Calculated properties

| Crystal | Space group | Functional | Calculated excess of the least direct gap over the band gap in GLLB-SC [eV] |
|---|---|---|---|
| Li2CaMgAl2N4 | Pc, #7 | GLLB-SC | 0.03 |
| Ca3HfP2Se2 | R-3m, #166 | GLLB-SC | 0.96 |